Simulation summary

[PBEsol] Pd2CuBe (space group Fm-3m): room-temperature resistivity = 3.9 μΩ-cm
[r2SCAN] hexagonal LuCuAl (space group P-62m): room-temperature resistivity = 22.3 μΩ-cm
[r2SCAN] tetragonal La4SiTe3 (space group I4/mmm): room-temperature resistivity = 29.4 μΩ-cm
[r2SCAN] tetragonal HfCu2Si2 (space group I4/mmm): room-temperature resistivity = 26.8 μΩ-cm
[r2SCAN] tetragonal GaAl (space group I4/mmm): room-temperature resistivity = 6.7 μΩ-cm
[PBEsol] hexagonal YNi2Be3 (space group P6/mmm): room-temperature resistivity = 15.7 μΩ-cm
[PBEsol] trigonal Ba2AcN2 (space group P-3m1): room-temperature resistivity = 105.8 μΩ-cm
[PBEsol] tetragonal InBi (space group P4/nmm): room-temperature resistivity = 26.4 μΩ-cm; vs experimental value: resistivity = 100 μΩ cm
[PBEsol] cubic Li2MgCd (space group Fm-3m): room-temperature resistivity = 8.2 μΩ-cm
[r2SCAN] orthorhombic LiCu5P2 (space group Immm): room-temperature resistivity = 15.0 μΩ-cm
[PBEsol] tetragonal NbRh (space group P4/mmm): room-temperature resistivity = 13.8 μΩ-cm
[r2SCAN] cubic Ta2MoTc (space group Fm-3m): room-temperature resistivity = 5.4 μΩ-cm